r²SCAN gives Fe4Pd5Pt2 (C2/m) a DOS at the Fermi level of 0.59 per eV per atom. r²SCAN gives ZrMoAl (Imma) a resistivity–mean free path product along the worst axis of 11.9 ×10⁻¹⁶ Ω m². r2SCAN+rVV10 gives C10H17Cl3CuN4O (P-1) an energy separation to the next valence band of the same spin of 0.29 eV. r²SCAN gives Ba4PtAg2 (C2/m) an unscreened Drude plasma energy of 2.37 eV, a lowest unscreened intraband plasma energy over electric-field directions of 1.97 eV, a position of the lowest plasmon resonance of 6.11 eV, a plasmonic FOM (−Re ε/Im ε) at 633 nm of 0.35, an opaque-surface solar absorptance α_sol of 48 % and a visible light transmittance of a 10 nm film of 45 %. r2SCAN+rVV10 gives C30H22N6 (P-1) a calculated band gap Eg of 0.99 eV. r²SCAN gives Ba5In2Ga (Pbam) an average QTAIM charge of Ba of 0.98 e, an average QTAIM charge of In of -1.60 e and an average QTAIM charge of Ga of -1.70 e. r2SCAN+U predicts that CaCr3(BO3)4 (R32) has a saturation magnetisation μ_0M_s of 0.49 T and a P(EF) of 100 %. r2SCAN+rVV10 gives platinum tribromide (R-3) an electron effective mass for density of states calculations of 3.5 m_e, an effective density of states at the conduction band edge at 300 K of 1.6e+20 cm⁻³, an energy separation between the two lowest conduction bands of 0.10 eV, an effective mass of holes of 12 m_e, a hole density-of-states effective mass of 11 m_e and an effective density of states for holes at T = 300 K of 9.2e+20 cm⁻³.